r²SCAN predicts that Ta at a substitutional site in Ge (germanium) (+1 charge state, Ta relaxes to an interstitial-like position next to the vacated site) has a displacement of Ta from the lattice site of 2.20 Å.